First-principles data

crystal; space group; system; functional; remark; lowest resonance frequency in phonon scattering from the phase shifts, including broad resonances [THz]
sapphire (alumina); -; vacancy on Al's site, charge -3; HSE06 (partly with r2SCAN force constants) + T-matrix; "not checked against measurements; the defect's scattering is probably a little low; a charged defect's resonance can depend on the cell's size; the change in the bonds probably reaches beyond the atoms calculated; a lower structure may have been missed; this charge state may not be the stable one"; 7.3
3C-SiC; F-43m; Gd on Si's site, charge -1; HSE06 (partly with r2SCAN force constants) + T-matrix; "not checked against measurements; the defect's scattering is probably a little low; a charged defect's resonance can depend on the cell's size; from a small supercell, whose images affect the defect strongly"; 3.2
diamond-cubic germanium; Fd-3m; Pt_i defect, neutral; HSE06 (partly with r2SCAN force constants) + T-matrix; "not checked against measurements; from a small supercell, whose images affect the defect strongly; rough, as an atom is too loosely held to be harmonic"; 1.1
diamond (carbon); -; Ca_C defect, charge -1, 1 unpaired electron; HSE06 (partly with r2SCAN force constants) + T-matrix; "not checked against measurements; leaves out scattering by the defect's spin or reorientation; from a small supercell, whose images affect the defect strongly"; 3.8
wurtzite beryllium oxide; -; F_i defect, charge -1; HSE06 (partly with r2SCAN force constants) + T-matrix; "not checked against measurements; the defect's scattering is probably a little low; a charged defect's resonance can depend on the cell's size"; 7.1
wurtzite gallium nitride; P6_3mc; Ir_Ga defect, charge +2; r2SCAN + T-matrix; "not checked against measurements; the defect's scattering is probably a little low; a charged defect's resonance can depend on the cell's size"; 2.5
beta-Si3N4; P63/m; As on N's site, 6h N site, charge +2, As relaxed off the site, like an interstitial beside a vacancy; HSE06 (partly with r2SCAN force constants) + T-matrix; "not checked against measurements; the defect's scattering is probably a little low; a charged defect's resonance can depend on the cell's size; this method makes the pure crystal's conductivity far too high"; 3.1
zincblende gallium arsenide; -; I_As defect, charge +2; HSE06 (partly with r2SCAN force constants) + T-matrix; "not checked against measurements; the defect's scattering is probably a little low; a charged defect's resonance can depend on the cell's size"; 3.5
zincblende GeSi; -; O_Ge defect, ordered model, neutral, O relaxed off the site, like an interstitial beside a vacancy; r2SCAN + T-matrix; "not checked against measurements; the real, disordered material conducts heat much less well"; 2.1
rutile tin dioxide; P4_2/mnm; Fe_i defect, charge +3, 5 unpaired electrons; HSE06 (partly with r2SCAN force constants) + T-matrix; "not checked against measurements; the defect's scattering is probably a little low; a charged defect's resonance can depend on the cell's size; leaves out scattering by the defect's spin or reorientation"; 2.0
wurtzite AlN; P63mc; interstitial Ni, charge +2, 2 unpaired electrons; HSE06 (partly with r2SCAN force constants) + T-matrix; "not checked against measurements; the defect's scattering is probably a little low; a charged defect's resonance can depend on the cell's size; leaves out scattering by the defect's spin or reorientation"; 5.7
cubic boron arsenide; -; Fe_i defect, neutral, 2 unpaired electrons; r2SCAN + T-matrix; "not checked against measurements; leaves out scattering by the defect's spin or reorientation"; 4.9
β-Ga2O3; C2/m; Pd on Ga's site, octahedral Ga site, charge +1; HSE06 (partly with r2SCAN force constants) + T-matrix; "not checked against measurements; the defect's scattering is probably a little low; a charged defect's resonance can depend on the cell's size"; 5.0
bixbyite indium oxide; Ia-3; Ni_In defect, S6-symmetric In site, charge +1; r2SCAN + T-matrix; "not checked against measurements; the defect's scattering is probably a little low; a charged defect's resonance can depend on the cell's size; the change in the bonds probably reaches beyond the atoms calculated"; 4.7
ZnInGaO4; R3m; P on O's site, ordered model, (3 Ga + 1 Zn)-coordinated O site, charge -1; r2SCAN + T-matrix; "not checked against measurements; the defect's scattering is probably a little low; a charged defect's resonance can depend on the cell's size; the real, disordered material conducts heat much less well"; 2.0
rocksalt magnesium oxide; -; Zn_i defect, neutral; PBEsol (partly with r2SCAN force constants) + T-matrix; not checked against measurements; 3.2
zincblende gallium phosphide; -; H_P defect, charge +2, H relaxed off the site; r2SCAN + T-matrix; "not checked against measurements; the defect's scattering is probably a little low; a charged defect's resonance can depend on the cell's size; rough, as an atom is too loosely held to be harmonic"; 2.2
zincblende boron phosphide; F-43m; W_B defect, charge +1, 2 unpaired electrons; PBEsol (partly with r2SCAN force constants) + T-matrix; "not checked against measurements; leaves out scattering by the defect's spin or reorientation; from a small supercell, whose images affect the defect strongly"; 2.5
diamond cubic silicon; -; Ir_Si defect, neutral, 1 unpaired electron; r2SCAN + T-matrix; "not checked against measurements; leaves out scattering by the defect's spin or reorientation; rough, as its electronic state depends on the k-points"; 1.9
boron nitride (BN); F-43m; Sb_B defect, charge +1, 1 unpaired electron; HSE06 (partly with r2SCAN force constants) + T-matrix; "not checked against measurements; the defect's scattering is probably a little low; a charged defect's resonance can depend on the cell's size; leaves out scattering by the defect's spin or reorientation; from a small supercell, whose images affect the defect strongly"; 5.5
cubic indium arsenide; F-43m; O_As defect, charge +1; r2SCAN + T-matrix; "not checked against measurements; the defect's scattering is probably a little low; a charged defect's resonance can depend on the cell's size; the host's gap nearly or wholly closes in this functional; rough, as an atom is too loosely held to be harmonic"; 0.66